Q: What does PBEsol give for a film, in (11-20) orientation, of HfLa2MgO6 (thickness ≈ 11 Å, S substituted for the outermost O)?
A: The ionization potential is 7.0 eV.